Relaxed structures from a DFT study of Mg on Ga's site at the Ga core of the Frank partial of vacancy type in GaAs (F-43m)

They can include metastable forms and reference structures, such as a clean host or a free molecule. Learned potentials proposed many of the starting structures, and made any amorphous part.

The defect in the dipole's cell (As308Ga307Mg, net moment 0.9 μB), relaxed in r2SCAN:
616
Lattice="21.3215 -21.2769 -1.8854 20.0624 21.2769 1.9412 0 0 16.0337" pbc="T T T"
Ga 26.287 -11.036 0.027
As 26.291 -8.579 0.031
Ga 28.542 -7.619 0.012
As 33.071 -7.453 0.027
Ga 7.864 -6.639 0.044
Ga 35.276 -6.26 0.05
As 28.539 -5.215 0.039
Ga 24.015 -4.535 0.035
As 7.914 -4.169 0.032
As 35.285 -3.735 0.046
Ga 10.278 -3.616 -0.031
Ga 3.354 -2.954 0.029
As 24.1 -2.101 0.027
Ga 29.567 -1.722 0.022
Ga 26.363 -1.206 0.012
As 3.497 -0.469 0.042
As 37.712 -0.355 0.048
As 19.106 -18.342 0.091
Ga 21.492 -17.579 0.093
As 21.583 -15.116 0.072
Ga 23.939 -14.336 0.06
Ga 16.944 -14.102 0.077
As 23.969 -11.873 0.05
As 17 -11.637 0.07
Ga 19.346 -10.948 0.065
Ga 12.429 -10.404 0.078
As 19.379 -8.498 0.063
As 12.444 -7.949 0.09
Ga 21.702 -7.75 0.051
Ga 14.813 -7.391 0.06
As 21.712 -5.306 0.051
As 14.845 -4.96 0.063
Ga 17.191 -4.329 0.069
Ga 30.596 -3.885 0.077
Ga 37.642 -2.851 0.054
As 17.236 -1.91 0.096
Ga 19.548 -1.172 0.075
Ga 12.702 -0.595 0.096
Ga 14.957 2.116 0.218
As 12.602 1.737 0.871
Ga 9.472 7.57 1.784
As 7.359 6.186 1.937
As 14.094 7.655 1.921
As 9.532 10.028 1.872
As 16.308 11.026 1.948
Ga 11.684 11.332 1.909
Ga 27.459 -14.289 2.034
As 27.473 -11.788 2.039
Ga 29.688 -10.631 2.015
As 29.765 -8.171 2.034
Ga 25.15 -7.764 2.038
Ga 31.903 -6.809 2.049
As 25.151 -5.314 2.04
Ga 27.411 -4.388 2.026
As 4.505 -3.832 2.032
Ga 6.894 -3.164 2.034
As 27.724 -1.955 2.03
Ga 23.001 -1.247 2.041
As 7.172 -0.651 2.023
As 34.07 -0.31 2.041
Ga 4.813 0.32 2.021
Ga 31.873 0.986 2.023
As 22.992 1.181 2.044
Ga 25.302 1.953 2.028
As 4.968 2.821 2.01
As 32.155 3.471 2.021
Ga 7.375 3.609 2.017
Ga 34.539 4.028 2.023
As 25.302 4.363 2.023
As 18.537 4.524 2.045
Ga 27.649 4.923 2.018
Ga 20.826 5.303 2.026
As 34.65 6.516 2.013
As 27.724 7.359 2.005
As 20.845 7.743 1.993
Ga 30.102 7.863 2.007
Ga 23.158 8.486 1.998
Ga 16.339 8.584 1.962
As 30.122 10.322 1.999
As 23.186 10.929 1.983
Ga 25.526 11.606 1.989
Ga 18.614 11.867 1.963
As 25.562 14.054 1.978
As 18.638 14.323 1.953
Ga 20.977 15.107 1.965
As 21.046 17.566 1.957
As 22.68 -18.406 2.102
Ga 17.936 -17.492 2.094
As 25.118 -15.146 2.067
As 18.062 -15.012 2.081
Ga 20.422 -14.277 2.078
As 20.478 -11.814 2.068
As 13.546 -11.337 2.071
Ga 22.814 -11.043 2.056
Ga 15.899 -10.717 2.074
As 22.84 -8.586 2.053
As 15.922 -8.266 2.075
As 8.957 -7.566 2.055
Ga 18.27 -7.621 2.068
Ga 11.308 -6.963 2.065
As 18.296 -5.185 2.072
As 11.323 -4.479 2.071
Ga 20.612 -4.451 2.058
As 31.921 -4.3 2.063
Ga 13.733 -4.114 2.068
Ga 34.073 -2.937 2.051
As 20.691 -2.015 2.063
As 13.702 -1.72 2.078
Ga 16.079 -1.075 2.086
Ga 38.952 0.455 2.05
As 16.257 1.317 2.095
Ga 18.525 2.094 2.063
Ga 13.994 5.26 2.126
As 11.57 4.745 2.536
As 12.745 1.499 3.387
As 10.849 6.882 3.66
Ga 12.897 8.275 3.903
As 12.894 10.709 3.918
As 15.152 14.249 3.94
As 17.508 17.599 3.946
As 19.971 20.878 3.948
Ga 26.274 -11.039 4.044
As 26.281 -8.58 4.046
As 12.447 -7.937 4.045
Ga 28.515 -7.586 4.026
As 33.094 -7.491 4.042
As 28.501 -5.189 4.035
Ga 24.015 -4.543 4.048
Ga 30.561 -3.884 4.039
As 35.3 -3.739 4.048
Ga 3.354 -2.958 4.028
Ga 29.519 -1.702 4.015
Ga 26.37 -1.234 4.041
As 3.502 -0.474 4
Ga 1.163 0.398 3.995
As 30.539 0.486 4.036
Ga 35.363 0.512 4.035
As 26.402 1.15 4.045
Ga 21.865 2.017 4.05
Ga 15.042 2.113 4.03
As 8.554 2.615 4.046
As 35.617 3.045 4.031
Ga 3.749 3.653 3.996
As 28.738 4.112 4.042
As 21.916 4.453 4.037
Ga 31.125 4.475 4.037
Ga 24.222 5.193 4.041
Ga 17.432 5.348 4.047
As 31.21 6.936 4.016
Ga 33.574 7.479 4.019
As 24.271 7.625 4.001
As 17.438 7.781 3.987
Ga 26.612 8.274 3.988
Ga 19.735 8.587 3.998
As 26.641 10.71 3.987
As 19.748 11.036 3.975
Ga 29.015 11.251 4
Ga 15.133 11.772 3.951
Ga 22.073 11.802 3.983
As 22.119 14.258 3.972
Ga 24.473 14.971 3.983
Ga 17.47 15.13 3.955
Ga 19.875 18.401 3.956
As 19.107 -18.343 4.102
Ga 21.493 -17.582 4.106
As 21.58 -15.119 4.085
Ga 23.936 -14.341 4.074
Ga 16.943 -14.108 4.082
As 23.96 -11.876 4.063
As 17 -11.642 4.075
Ga 19.347 -10.95 4.072
Ga 12.436 -10.392 4.06
As 19.38 -8.5 4.07
Ga 21.704 -7.754 4.06
Ga 14.813 -7.37 4.085
Ga 7.857 -6.635 4.059
Ga 35.286 -6.266 4.057
As 21.713 -5.309 4.062
As 14.839 -4.933 4.095
Ga 17.191 -4.323 4.078
As 7.899 -4.162 4.063
Ga 37.651 -2.85 4.062
As 24.103 -2.11 4.054
As 17.248 -1.905 4.069
Ga 19.564 -1.166 4.058
Ga 12.704 -0.786 4.135
As 37.714 -0.354 4.053
Ga 8.246 0.113 4.148
As 19.564 1.265 4.093
As 15.17 4.507 4.088
Ga 10.267 -3.641 4.177
Ga 11.029 3.091 4.251
As 10.349 -1.222 4.816
Ga 28.619 1.819 4.801
Ga 9.56 7.32 5.786
As 9.601 9.865 5.83
As 7.347 6.146 5.901
As 13.993 7.526 5.94
Ga 11.691 11.291 5.925
Ga 27.493 -14.31 6.048
As 27.488 -11.804 6.036
Ga 29.718 -10.675 5.954
As 29.778 -8.2 5.998
Ga 31.901 -6.808 6.029
Ga 27.409 -4.38 6.041
As 31.92 -4.294 6.019
As 4.469 -3.848 6.042
Ga 34.088 -2.953 6.048
As 27.743 -1.95 6.04
As 34.131 -0.34 6.046
Ga 4.665 0.34 6.031
Ga 31.935 0.866 6.04
Ga 25.228 1.912 6.042
As 4.952 2.822 6
As 32.153 3.408 6.028
Ga 7.375 3.6 6.018
Ga 34.525 4.018 6.034
As 25.342 4.345 6.026
Ga 27.675 5.054 6.026
Ga 20.81 5.292 6.043
As 34.648 6.508 6.026
As 27.711 7.455 6.011
As 20.857 7.735 5.998
Ga 30.107 7.882 6.014
Ga 16.25 8.517 5.981
Ga 23.167 8.487 6
As 30.131 10.337 6.007
As 23.187 10.928 5.988
As 16.283 10.98 5.962
Ga 25.531 11.587 5.995
Ga 18.592 11.844 5.975
As 25.561 14.041 5.989
As 18.628 14.307 5.963
Ga 20.969 15.099 5.972
As 21.044 17.561 5.962
As 22.691 -18.405 6.114
Ga 17.934 -17.491 6.102
As 25.136 -15.147 6.075
As 18.059 -15.011 6.09
Ga 20.418 -14.276 6.086
As 20.476 -11.813 6.077
As 13.536 -11.316 6.077
Ga 22.811 -11.041 6.067
Ga 15.898 -10.73 6.079
As 22.839 -8.583 6.065
As 15.924 -8.285 6.077
Ga 25.147 -7.759 6.051
As 8.972 -7.572 6.061
Ga 18.269 -7.626 6.076
Ga 11.357 -7.091 6.077
As 25.15 -5.31 6.056
As 18.292 -5.192 6.079
As 11.409 -4.663 6.084
Ga 20.608 -4.458 6.068
Ga 13.745 -4.01 6.101
Ga 6.835 -3.165 6.064
As 20.663 -2.024 6.07
As 13.852 -1.566 6.141
Ga 22.979 -1.258 6.063
Ga 16.201 -1.032 6.086
As 6.923 -0.635 6.084
Ga 38.961 0.453 6.059
As 22.947 1.169 6.053
As 16.058 1.371 6.135
Ga 18.392 2.11 6.082
As 18.508 4.536 6.07
Ga 13.898 5.077 6.075
As 12.108 3.435 6.386
As 10.381 -1.186 7.343
Ga 28.618 1.815 7.276
As 10.704 6.861 7.845
Ga 12.83 8.197 7.94
As 12.877 10.66 7.94
Ga 26.287 -11.037 8.044
As 26.291 -8.58 8.049
Ga 28.541 -7.62 8.015
As 28.538 -5.216 8.017
As 7.914 -4.169 8.049
Ga 30.595 -3.887 8.005
Ga 10.278 -3.616 7.985
Ga 3.354 -2.954 8.047
Ga 26.363 -1.207 8.04
Ga 8.332 0.208 7.964
Ga 1.161 0.399 8.035
As 30.542 0.482 8.035
As 26.399 1.173 8.044
As 8.585 2.822 8.046
As 35.617 3.042 8.038
Ga 3.768 3.653 8.005
As 28.738 4.117 8.014
As 21.924 4.449 8.04
Ga 31.126 4.477 8.017
Ga 24.225 5.2 8.01
As 31.21 6.938 8.017
Ga 33.571 7.494 8.024
As 24.268 7.63 8.008
As 17.447 7.78 7.982
Ga 26.61 8.275 8.03
Ga 19.742 8.584 7.992
As 26.638 10.709 8.01
As 19.749 11.032 7.98
Ga 29.01 11.249 8.009
Ga 15.113 11.757 7.958
Ga 22.073 11.795 7.989
As 15.146 14.242 7.954
As 22.11 14.249 7.98
Ga 24.459 14.96 7.987
Ga 17.466 15.128 7.964
As 17.51 17.6 7.957
Ga 19.881 18.404 7.966
As 19.996 20.881 7.956
As 19.105 -18.343 8.107
Ga 21.491 -17.579 8.11
As 21.582 -15.116 8.089
Ga 23.939 -14.336 8.076
Ga 16.945 -14.102 8.094
As 23.969 -11.874 8.066
As 17.001 -11.636 8.087
Ga 19.347 -10.948 8.082
Ga 12.43 -10.403 8.094
As 19.379 -8.498 8.08
As 12.444 -7.948 8.106
Ga 21.702 -7.75 8.071
As 33.071 -7.453 8.052
Ga 14.813 -7.39 8.076
Ga 7.864 -6.639 8.06
Ga 35.276 -6.26 8.068
As 21.712 -5.306 8.073
As 14.845 -4.959 8.078
Ga 24.015 -4.535 8.063
Ga 17.192 -4.328 8.084
As 35.285 -3.735 8.068
Ga 37.642 -2.851 8.072
As 24.1 -2.101 8.071
As 17.236 -1.909 8.103
Ga 29.561 -1.725 8.059
Ga 19.548 -1.172 8.081
Ga 12.702 -0.595 8.112
As 3.497 -0.47 8.059
As 37.712 -0.355 8.065
Ga 35.36 0.51 8.061
As 19.571 1.259 8.054
Ga 21.873 2.011 8.066
As 15.113 4.522 8.119
Ga 17.39 5.349 8.081
Ga 14.957 2.118 8.234
Ga 10.731 4.355 8.165
As 12.602 1.736 8.888
Ga 9.472 7.569 9.805
As 27.853 -1.947 9.934
As 14.094 7.654 9.944
As 9.531 10.028 9.894
Ga 11.684 11.332 9.931
Ga 29.685 -10.618 10.033
As 29.756 -8.154 10.049
Ga 27.438 -4.372 10.011
As 4.506 -3.833 10.049
As 7.172 -0.651 10.041
Ga 4.813 0.319 10.038
Ga 31.869 0.987 10.05
As 4.968 2.821 10.027
As 32.157 3.474 10.037
Ga 7.375 3.609 10.035
Ga 34.54 4.028 10.04
As 25.298 4.38 10.031
Ga 27.647 4.929 10.036
Ga 20.829 5.302 10.044
As 7.359 6.186 9.956
As 34.651 6.517 10.029
As 27.725 7.365 10.018
As 20.846 7.743 10.009
Ga 30.104 7.865 10.023
Ga 23.159 8.483 10.012
Ga 16.34 8.584 9.981
As 30.123 10.324 10.015
As 23.186 10.927 9.998
As 16.309 11.026 9.968
Ga 25.527 11.605 10.004
Ga 18.614 11.867 9.981
As 25.562 14.054 9.994
As 18.639 14.322 9.972
Ga 20.978 15.106 9.983
As 21.046 17.566 9.976
As 22.68 -18.405 10.119
Ga 17.936 -17.491 10.11
As 25.118 -15.145 10.084
As 18.062 -15.012 10.097
Ga 20.423 -14.276 10.094
Ga 27.458 -14.286 10.052
As 20.48 -11.813 10.085
As 27.472 -11.783 10.057
As 13.547 -11.333 10.088
Ga 22.817 -11.04 10.072
Ga 15.9 -10.716 10.091
As 22.845 -8.583 10.07
As 15.92 -8.266 10.091
Ga 25.154 -7.747 10.055
As 8.958 -7.565 10.072
Ga 18.268 -7.623 10.085
Ga 11.308 -6.963 10.081
Ga 31.885 -6.779 10.058
As 25.162 -5.295 10.065
As 18.292 -5.187 10.088
As 11.323 -4.479 10.087
Ga 20.606 -4.452 10.079
As 31.882 -4.261 10.05
Ga 13.733 -4.115 10.084
Ga 6.894 -3.165 10.051
Ga 34.055 -2.934 10.063
As 20.668 -2.016 10.07
As 13.704 -1.72 10.092
Ga 22.976 -1.261 10.092
Ga 16.081 -1.075 10.099
As 34.067 -0.307 10.057
Ga 38.951 0.455 10.068
As 23.002 1.175 10.065
As 16.258 1.316 10.11
Ga 25.313 1.972 10.084
Ga 18.527 2.092 10.08
As 18.54 4.523 10.061
Ga 13.996 5.26 10.146
As 11.572 4.744 10.557
As 12.746 1.498 11.403
As 10.849 6.883 11.68
Ga 12.896 8.279 11.924
As 12.892 10.714 11.942
Ga 28.507 -7.561 12.043
Ga 3.354 -2.958 12.045
Ga 29.506 -1.666 12.038
As 3.502 -0.474 12.017
Ga 1.163 0.398 12.012
Ga 15.043 2.111 12.046
As 35.616 3.046 12.049
Ga 3.749 3.654 12.013
As 31.215 6.945 12.033
Ga 33.579 7.484 12.036
As 24.271 7.629 12.017
As 17.44 7.779 12.004
Ga 26.612 8.276 12.003
Ga 19.737 8.586 12.015
As 26.642 10.711 12.003
As 19.749 11.035 11.992
Ga 29.016 11.251 12.016
Ga 15.132 11.774 11.969
Ga 22.075 11.799 12
As 15.149 14.251 11.961
As 22.12 14.256 11.989
Ga 24.473 14.97 12
Ga 17.467 15.13 11.973
As 17.505 17.599 11.965
Ga 19.873 18.401 11.974
As 19.97 20.878 11.965
As 19.107 -18.343 12.118
Ga 21.493 -17.581 12.123
As 21.581 -15.118 12.102
Ga 23.936 -14.338 12.091
Ga 16.942 -14.11 12.1
As 23.961 -11.873 12.08
As 16.996 -11.646 12.092
Ga 19.342 -10.958 12.089
Ga 26.274 -11.031 12.061
Ga 12.437 -10.392 12.077
As 26.28 -8.57 12.063
As 19.37 -8.512 12.087
As 12.446 -7.937 12.062
Ga 21.691 -7.772 12.077
As 33.073 -7.461 12.058
Ga 14.812 -7.371 12.102
Ga 7.858 -6.635 12.076
Ga 35.276 -6.259 12.073
As 21.691 -5.339 12.079
As 28.496 -5.159 12.052
As 14.836 -4.934 12.112
Ga 23.974 -4.54 12.066
Ga 17.189 -4.325 12.095
As 7.9 -4.162 12.08
Ga 30.552 -3.845 12.056
As 35.282 -3.733 12.065
Ga 37.639 -2.849 12.079
As 24.048 -2.141 12.074
As 17.241 -1.906 12.085
Mg 26.422 -1.331 12.059
Ga 19.556 -1.168 12.074
As 37.71 -0.353 12.07
As 30.523 0.521 12.057
Ga 35.359 0.513 12.053
As 26.39 1.154 12.064
As 19.565 1.263 12.109
Ga 21.87 2.013 12.066
As 8.554 2.614 12.063
As 28.747 4.142 12.059
As 15.173 4.504 12.106
As 21.918 4.451 12.054
Ga 31.132 4.486 12.053
Ga 24.224 5.197 12.059
Ga 17.435 5.346 12.064
Ga 10.268 -3.641 12.194
Ga 12.707 -0.787 12.152
Ga 8.247 0.113 12.165
Ga 11.029 3.09 12.269
As 10.351 -1.222 12.833
Ga 28.579 1.852 12.796
Ga 9.557 7.328 13.803
As 9.598 9.878 13.848
As 7.347 6.149 13.917
Ga 11.683 11.314 13.942
Ga 29.714 -10.662 13.971
As 29.769 -8.182 14.017
Ga 22.95 -1.274 14.048
Ga 4.665 0.34 14.047
Ga 25.231 1.923 14.027
As 4.952 2.823 14.016
As 32.153 3.415 14.047
Ga 7.375 3.601 14.035
Ga 27.669 5.062 14.044
As 34.648 6.508 14.043
As 13.995 7.525 13.956
As 27.711 7.462 14.03
As 20.858 7.734 14.016
Ga 30.108 7.884 14.032
Ga 16.252 8.517 13.998
Ga 23.169 8.485 14.02
As 30.131 10.338 14.024
As 23.188 10.926 14.006
As 16.284 10.98 13.979
Ga 25.532 11.586 14.013
Ga 18.593 11.844 13.992
As 25.562 14.04 14.007
As 18.628 14.307 13.98
Ga 20.97 15.098 13.989
As 21.044 17.561 13.979
As 22.691 -18.404 14.131
Ga 17.934 -17.49 14.119
As 25.136 -15.146 14.092
As 18.059 -15.01 14.107
Ga 20.419 -14.275 14.103
Ga 27.492 -14.307 14.063
As 20.478 -11.812 14.095
As 27.487 -11.799 14.051
As 13.535 -11.317 14.095
Ga 22.813 -11.038 14.085
Ga 15.896 -10.731 14.096
As 22.843 -8.58 14.081
As 15.921 -8.287 14.094
Ga 25.151 -7.743 14.069
As 8.972 -7.572 14.078
Ga 18.265 -7.63 14.093
Ga 11.357 -7.091 14.095
Ga 31.885 -6.776 14.053
As 25.162 -5.292 14.064
As 18.286 -5.196 14.096
As 11.409 -4.663 14.101
Ga 20.6 -4.46 14.081
Ga 27.436 -4.363 14.09
As 31.882 -4.256 14.065
Ga 13.745 -4.011 14.119
As 4.469 -3.848 14.058
Ga 6.836 -3.165 14.081
Ga 34.069 -2.949 14.07
As 20.637 -2.026 14.097
Ga 16.203 -1.033 14.107
As 6.923 -0.635 14.101
As 34.125 -0.336 14.064
Ga 38.96 0.453 14.075
Ga 31.928 0.873 14.053
As 22.95 1.161 14.067
Ga 18.393 2.107 14.097
Ga 34.524 4.019 14.052
As 25.336 4.356 14.052
As 18.511 4.534 14.088
Ga 13.899 5.076 14.091
Ga 20.813 5.291 14.058
As 27.87 -1.943 14.168
As 13.854 -1.567 14.161
As 16.059 1.369 14.153
As 12.109 3.432 14.403
Ga 28.62 1.824 15.272
As 10.381 -1.186 15.36
As 10.705 6.862 15.859
As 12.875 10.665 15.95
Ga 8.333 0.209 15.98
As 26.399 1.173 16.041
Ga 3.769 3.655 16.021
As 28.736 4.12 16.029
Ga 31.124 4.479 16.036
Ga 24.225 5.2 16.035
As 31.21 6.939 16.035
Ga 33.57 7.493 16.041
As 24.268 7.63 16.033
As 17.448 7.779 15.999
Ga 12.829 8.201 15.952
Ga 19.743 8.584 16.009
As 26.638 10.709 16.03
As 19.749 11.032 15.997
Ga 29.01 11.249 16.027
Ga 15.112 11.759 15.973
Ga 22.073 11.795 16.007
As 15.143 14.245 15.967
As 22.111 14.249 15.997
Ga 24.46 14.959 16.004
Ga 17.464 15.129 15.979
As 17.506 17.6 15.971
Ga 19.879 18.404 15.981
As 19.995 20.882 15.973
Ga 1.161 0.4 16.051
As 30.537 0.489 16.054
Ga 35.36 0.51 16.077
As 19.569 1.259 16.073
Ga 21.87 2.012 16.065
As 8.585 2.822 16.062
As 35.617 3.042 16.056
As 21.923 4.449 16.059
As 15.114 4.521 16.134
Ga 17.39 5.349 16.096
Ga 26.61 8.275 16.051
Ga 10.73 4.355 16.177
